First-principles data

Within r2SCAN with a full core hole, an O atom (neighbours Ga at 1.85 Å (which has 4 O), Zn at 1.98 Å (4 O), In at 2.17 Å (6 O)) in amorphous InGaZnO4 of low density (5.24 g/cm³) (defect-free, quenched sample 8, 1 eV broadening, energy scale calibrated to ZnO's measured peak) (remark: such values missed their lab check; a learned potential made the glass) is found to have an oxygen K-edge photoabsorption onset (defined by σ reaching 0.25 Mb) of 531.45 eV, a center of mass of the O K-edge XAS spectrum between 528 and 548 eV of 538.36 eV and an O K-edge absorption peak energy (single peak) of 537.5 eV.
An O atom (neighbours Ga at 1.84 Å (which has 4 O), In at 2.05 Å (5 O), Zn at 2.06 Å (5 O)) in amorphous In-Ga-Zn oxide (In:Ga:Zn = 1:4:1) (defect-free, quenched sample 6, rearranged to a lower form, 1 eV broadening, energy scale calibrated to ZnO's measured peak) was studied in r2SCAN with half a core hole (remark: such values missed their lab check; a learned potential made the glass), where its oxygen K-edge photoabsorption onset (defined by σ reaching 0.25 Mb) equals 531.61 eV, its center of mass of the O K-edge XAS spectrum between 528 and 548 eV equals 538.99 eV, its position of the 1st of 4 absorption peaks at the O K edge equals 536.2 eV, its photon energy of O K-edge absorption peak 2 of 4 equals 539.5 eV, its energy position of peak 3 of 4 in the O K-edge absorption spectrum equals 542.2 eV and its O K-edge XANES peak energy (peak 4 of 4) equals 545.4 eV.
Within r2SCAN with half a core hole, an O atom (neighbours Ga at 1.84 Å (which has 4 O), Ga at 1.95 Å (4 O), Ga at 2.09 Å (4 O); 1.99 Å from the defect) at an O vacancy (charge +2; the missing O was bonded to 3 Ga; nearest metals Ga at 1.7 Å, Ga at 2.4 Å, Ga at 2.7 Å, Ga at 2.9 Å and Ga at 3.2 Å) in Ga-Zn-O in the amorphous phase (Ga:Zn at. ratio 5:1) (1 eV broadening, energy scale calibrated to ZnO's measured peak) (remark: such values missed their lab check; a learned potential made the glass) is found to have an oxygen K-edge photoabsorption onset (defined by σ reaching 0.25 Mb) of 532.54 eV, a center of mass of the O K-edge XAS spectrum between 528 and 548 eV of 538.71 eV, a position of the 1st of 3 absorption peaks at the O K edge of 534.2 eV, a photon energy of O K-edge absorption peak 2 of 3 of 537.2 eV and an energy position of peak 3 of 3 in the O K-edge absorption spectrum of 541.0 eV.
Within r2SCAN with half a core hole, an O atom (neighbours Ga at 1.84 Å (which has 4 O), Ga at 1.87 Å (4 O), In at 2.17 Å (5 O); 2.86 Å from the defect) at an O vacancy (charge +2; the missing O was bonded to 2 Ga and 1 Zn; nearest metals Zn at 2.2 Å, In at 2.5 Å, Ga at 2.7 Å, Ga at 3.0 Å and Zn at 3.2 Å) in amorphous In-Ga-Zn oxide (In:Ga:Zn = 2:3:1) (1 eV broadening, energy scale calibrated to ZnO's measured peak) (remark: such values missed their lab check; a learned potential made the glass) is found to have an oxygen K-edge photoabsorption onset (defined by σ reaching 0.25 Mb) of 532.74 eV, a center of mass of the O K-edge XAS spectrum between 528 and 548 eV of 538.77 eV, a position of the 1st of 2 absorption peaks at the O K edge of 536.2 eV and a photon energy of O K-edge absorption peak 2 of 2 of 542.5 eV.
Within r2SCAN with half a core hole, a random O atom in Ga-Zn-O in the amorphous phase (Ga:Zn at. ratio 1:5) (defect-free) (remark: such values missed their lab check; a learned potential made the glass) is found to have an average O K-edge NEXAFS onset energy (22 sites each bonded to 1 Ga and 3 Zn, 0.25 Mb cross-section criterion, 1 eV broadening, aligned using the experimental ZnO peak) of 532.34 eV, a 24-site average of the K-shell photoabsorption threshold Eth of O in 4-fold Zn coordination (0.25 Mb crossing, 1 eV smearing, calibrated to the experimental ZnO peak position) of 531.95 eV, a centroid of the O K-edge X-ray absorption spectrum between 528 and 548 eV, broadened by 1 eV, aligned to the experimental peak of ZnO and averaged over 56 sites of 538.92 eV, a lowest O K-edge XAS centroid among 56 sites (528–548 eV window, 1 eV broadening, aligned to the experimental peak of ZnO) of 538.36 eV, a center of gravity of the O K-edge absorption spectrum between 528 and 548 eV (broadened by 1 eV, calibrated against the measured peak of ZnO, highest of 56 sites) of 539.50 eV and a 1-sigma spread of the intensity-weighted mean energy of the O K-edge absorption over 56 sites of 0.26 eV.
A hydroxyl's O at interstitial H (charge +1) in amorphous In-Ga-Zn-O (In:Ga:Zn = 5:1:6) was studied in r2SCAN with a full core hole (remark: such values missed their lab check; a learned potential made the glass; some sites aren't minima in HSE06; some sites include a lasting rearrangement of the glass), where its site-averaged O K-edge XANES onset energy (30 sites, 0.25 Mb cross-section criterion, 1 eV broadening, energy scale aligned with the measured ZnO peak) equals 533.25 eV, its O K-edge onset (σ = 0.25 Mb, 1 eV broadening, calibrated to expt. ZnO peak, min. of 30 sites) equals 532.50 eV, its highest O K-edge XAS onset energy among 30 sites (at a cross section of 0.25 Mb, broadened by 1 eV, aligned to the experimental ZnO peak) equals 533.92 eV, its SD (1σ) of the O K-edge XANES onset energy over 30 sites equals 0.41 eV, its average O K-edge NEXAFS onset energy (11 sites each bonded to 2 In and 1 Zn, 0.25 Mb cross-section criterion, 1 eV broadening, aligned using the experimental ZnO peak) equals 533.16 eV and its 7-site average of the K-shell photoabsorption threshold Eth of O in 3-fold In coordination (0.25 Mb crossing, 1 eV smearing, calibrated to the experimental ZnO peak position) equals 533.24 eV.
An O atom (neighbours Ga at 1.90 Å (which has 4 O), Zn at 2.02 Å (4 O), In at 2.13 Å (5 O), In at 2.32 Å (5 O); 1.67 Å from the defect) at an O vacancy (charge +2; the missing O was bonded to 2 In, 1 Ga and 1 Zn; nearest metals Ga at 1.6 Å, Zn at 2.1 Å, In at 2.6 Å, In at 2.8 Å and Zn at 3.4 Å) in amorphous In-Ga-Zn-O (In:Ga:Zn = 2:1:2) (1 eV broadening, energy scale calibrated to ZnO's measured peak) was studied in r2SCAN with a full core hole (remark: such values missed their lab check; a learned potential made the glass), where its oxygen K-edge photoabsorption onset (defined by σ reaching 0.25 Mb) equals 532.05 eV, its center of mass of the O K-edge XAS spectrum between 528 and 548 eV equals 538.74 eV, its position of the 1st of 4 absorption peaks at the O K edge equals 534.2 eV, its photon energy of O K-edge absorption peak 2 of 4 equals 538.9 eV, its energy position of peak 3 of 4 in the O K-edge absorption spectrum equals 544.1 eV and its O K-edge XANES peak energy (peak 4 of 4) equals 546.7 eV.
Within r2SCAN with a full core hole, an O atom (neighbours Ga at 1.91 Å (which has 5 O), In at 2.12 Å (6 O), In at 2.22 Å (6 O), In at 2.45 Å (6 O)) in amorphous In-Ga-Zn-O (In:Ga:Zn = 3:2:1) (defect-free, quenched sample 7, 1 eV broadening, energy scale calibrated to ZnO's measured peak) (remark: such values missed their lab check; a learned potential made the glass) is found to have an oxygen K-edge photoabsorption onset (defined by σ reaching 0.25 Mb) of 531.56 eV, a center of mass of the O K-edge XAS spectrum between 528 and 548 eV of 538.76 eV, a position of the 1st of 3 absorption peaks at the O K edge of 533.1 eV, a photon energy of O K-edge absorption peak 2 of 3 of 535.6 eV and an energy position of peak 3 of 3 in the O K-edge absorption spectrum of 538.0 eV.
An O atom (neighbours In at 2.06 Å (which has 6 O), In at 2.06 Å (7 O), In at 2.08 Å (6 O)) in In-Ga-O in the amorphous phase (In:Ga at. ratio 2:1) (defect-free, quenched sample 7, 1 eV broadening, energy scale calibrated to ZnO's measured peak) was studied in r2SCAN with a full core hole (remark: such values missed their lab check; a learned potential made the glass), where its oxygen K-edge photoabsorption onset (defined by σ reaching 0.25 Mb) equals 531.39 eV, its center of mass of the O K-edge XAS spectrum between 528 and 548 eV equals 538.46 eV, its position of the 1st of 4 absorption peaks at the O K edge equals 532.9 eV, its photon energy of O K-edge absorption peak 2 of 4 equals 535.2 eV, its energy position of peak 3 of 4 in the O K-edge absorption spectrum equals 538.8 eV and its O K-edge XANES peak energy (peak 4 of 4) equals 546.9 eV.
An O atom (neighbours Ga at 1.82 Å (which has 4 O), Ga at 1.89 Å (4 O), Ga at 1.91 Å (4 O); 2.5 Å from the defect) at an O vacancy (charge +2; the missing O was bonded to 2 Ga and 2 Zn; nearest metals Zn at 2.1 Å, Ga at 2.2 Å, Ga at 2.5 Å, Zn at 2.6 Å and Zn at 3.1 Å) in amorphous Ga-Zn oxide (Ga:Zn = 1:2) (1 eV broadening, energy scale calibrated to ZnO's measured peak) was studied in LAK with a full core hole on r2SCAN geometries (remark: such values missed their lab check; a learned potential made the glass; includes a lasting rearrangement of the glass), where its oxygen K-edge photoabsorption onset (defined by σ reaching 0.25 Mb) equals 532.63 eV, its center of mass of the O K-edge XAS spectrum between 528 and 548 eV equals 539.01 eV, its position of the 1st of 2 absorption peaks at the O K edge equals 534.0 eV and its photon energy of O K-edge absorption peak 2 of 2 equals 544.6 eV.
An O atom (neighbours Zn at 2.03 Å (which has 5 O), In at 2.09 Å (3 O), In at 2.11 Å (5 O), Zn at 2.14 Å (4 O); 2.93 Å from the defect) at an O vacancy (charge 0; the missing O was bonded to 3 In and 1 Zn; nearest metals In at 1.2 Å, Zn at 2.1 Å, In at 2.3 Å, In at 3.1 Å and In at 3.2 Å) in In-Zn-O in the amorphous phase (In:Zn at. ratio 1:2) (1 eV broadening, energy scale calibrated to ZnO's measured peak) was studied in r2SCAN with half a core hole (remark: such values missed their lab check; a learned potential made the glass; the structure isn't a minimum in HSE06), where its oxygen K-edge photoabsorption onset (defined by σ reaching 0.25 Mb) equals 531.05 eV, its center of mass of the O K-edge XAS spectrum between 528 and 548 eV equals 538.66 eV, its position of the 1st of 2 absorption peaks at the O K edge equals 535.7 eV and its photon energy of O K-edge absorption peak 2 of 2 equals 545.0 eV.
An O atom (neighbours Ga at 1.86 Å (which has 4 O), In at 2.06 Å (4 O), In at 2.14 Å (5 O)) in amorphous In-Ga oxide (In:Ga = 1:2) (defect-free, quenched sample 8, 1 eV broadening, energy scale calibrated to ZnO's measured peak) was studied in r2SCAN with half a core hole (remark: such values missed their lab check; a learned potential made the glass), where its oxygen K-edge photoabsorption onset (defined by σ reaching 0.25 Mb) equals 531.77 eV, its center of mass of the O K-edge XAS spectrum between 528 and 548 eV equals 538.60 eV, its position of the 1st of 3 absorption peaks at the O K edge equals 533.3 eV, its photon energy of O K-edge absorption peak 2 of 3 equals 537.0 eV and its energy position of peak 3 of 3 in the O K-edge absorption spectrum equals 540.5 eV.
Within r2SCAN with half a core hole, the mean spectrum of 8 random O atoms in In-Zn-O in the amorphous phase (In:Zn at. ratio 1:1) (defect-free, quenched sample 6, 1 eV broadening, energy scale calibrated to ZnO's measured peak) (remark: such values missed their lab check; a learned potential made the glass) is found to have an oxygen K-edge photoabsorption onset (defined by σ reaching 0.25 Mb) of 531.64 eV, a center of mass of the O K-edge XAS spectrum between 528 and 548 eV of 538.55 eV and an O K-edge absorption peak energy (single peak) of 534.0 eV.
An O atom (neighbours Ga at 1.85 Å (which has 4 O), Ga at 1.86 Å (4 O), In at 2.19 Å (6 O)) in amorphous In-Ga-Zn-O (In:Ga:Zn = 4:2:3) (defect-free, quenched sample 5, 1 eV broadening, energy scale calibrated to ZnO's measured peak) was studied in LAK with a full core hole on r2SCAN geometries (remark: such values missed their lab check; a learned potential made the glass), where its oxygen K-edge photoabsorption onset (defined by σ reaching 0.25 Mb) equals 532.62 eV, its center of mass of the O K-edge XAS spectrum between 528 and 548 eV equals 538.61 eV, its position of the 1st of 3 absorption peaks at the O K edge equals 534.3 eV, its photon energy of O K-edge absorption peak 2 of 3 equals 535.9 eV and its energy position of peak 3 of 3 in the O K-edge absorption spectrum equals 538.9 eV.
Within LAK with a full core hole on r2SCAN geometries, an O atom (neighbours Zn at 1.98 Å (which has 4 O), Zn at 1.99 Å (4 O), In at 2.18 Å (6 O), In at 2.18 Å (6 O)) in amorphous In-Ga-Zn-O (In:Ga:Zn = 1:1:2) (defect-free, quenched sample 8, 1 eV broadening, energy scale calibrated to ZnO's measured peak) (remark: such values missed their lab check; a learned potential made the glass) is found to have an oxygen K-edge photoabsorption onset (defined by σ reaching 0.25 Mb) of 531.98 eV, a center of mass of the O K-edge XAS spectrum between 528 and 548 eV of 538.59 eV, a position of the 1st of 2 absorption peaks at the O K edge of 533.5 eV and a photon energy of O K-edge absorption peak 2 of 2 of 537.6 eV.
An O atom (neighbours Ga at 1.85 Å (which has 4 O), Ga at 1.87 Å (4 O), Ga at 1.92 Å (4 O); 3.99 Å from the defect) at an O vacancy (charge +2; the missing O was bonded to 2 Ga and 1 Zn; nearest metals Ga at 2.1 Å, Zn at 2.1 Å, Ga at 2.5 Å, Zn at 2.8 Å and Ga at 3.1 Å) in Ga-Zn-O in the amorphous phase (Ga:Zn at. ratio 2:1) (1 eV broadening, energy scale calibrated to ZnO's measured peak) was studied in r2SCAN with a full core hole (remark: such values missed their lab check; a learned potential made the glass; includes a lasting rearrangement of the glass), where its oxygen K-edge photoabsorption onset (defined by σ reaching 0.25 Mb) equals 532.94 eV, its center of mass of the O K-edge XAS spectrum between 528 and 548 eV equals 539.01 eV, its position of the 1st of 2 absorption peaks at the O K edge equals 536.1 eV and its photon energy of O K-edge absorption peak 2 of 2 equals 543.6 eV.